Formula	Case	Method	Remark	Mean optical permittivity
P42/nmc tetragonal HfO$_{2}$, Sr on 6.25% of cation sites, compensating O vacancies on 3.12% of O sites	epitaxially strained to the (111) plane of the polar phase at +2% biaxial strain, in its own lowest-energy orientation, single Hf$_{30}$Sr$_{2}$O$_{62}$ SQS	r2SCAN+rVV10	not checked against measurements; the tetragonal cell is distorted, and is tetragonal only on average	4.60
P42/nmc tetragonal ZrO$_{2}$, Sr on 6.25% of cation sites, compensating O vacancies on 3.12% of O sites	unstressed, disorder represented by a single Zr$_{30}$Sr$_{2}$O$_{62}$ quasirandom cell	LDA	not checked against measurements	5.44
tetragonal (P42/nmc) HfO2 with La on 3.12% of the cation sites, Gd on 3.12% of the cation sites and compensating vacancies on 1.56% of the O sites	stress-free, one quasi-random Hf30LaGdO63 cell	HSE06	not checked against measurements; the tetragonal cell is distorted, and is tetragonal only on average	4.40
m-Hf$_{0.75}$Zr$_{0.25}$O$_{2}$ (P21/c)	unstressed, disorder represented by a single Hf$_{24}$Zr$_{8}$O$_{64}$ quasirandom cell	PBEsol	not checked against measurements	5.04
polar orthorhombic (Pca21) ZrO2 with Mg on 6.25% of the cation sites and compensating vacancies on 3.12% of the O sites	(001) film at 0% biaxial strain, one quasi-random Zr30Mg2O62 cell	r2SCAN+rVV10	not checked against measurements; the polar phase is strongly distorted	4.90
layer-doped t-HfO$_{2}$ (P42/nmc, Zr cation fraction 50%, adjacent cation planes parallel to the polar phase's bc plane filled in succession)	supercell of Hf$_{16}$Zr$_{16}$O$_{64}$, σ$_{ij}$ = 0 for all components	r2SCAN	not checked against measurements	4.91
Ba/Mo co-doped tetragonal HfO$_{2}$ (P42/nmc) with 6.25% Ba and 6.25% Mo on the cation sites	unstressed, disorder represented by a single Hf$_{28}$Ba$_{2}$Mo$_{2}$O$_{64}$ quasirandom cell	PBEsol	not checked against measurements; the tetragonal cell is distorted, and is tetragonal only on average	5.29
tetragonal (P42/nmc) HfO2 with Nd on 6.25% of the cation sites and compensating vacancies on 1.56% of the O sites	clamped to the polar phase's (111) plane at -2% biaxial strain, in its own lowest orientation, one quasi-random Hf30Nd2O63 cell	r2SCAN+rVV10	not checked against measurements; the tetragonal cell is distorted, and is tetragonal only on average	4.72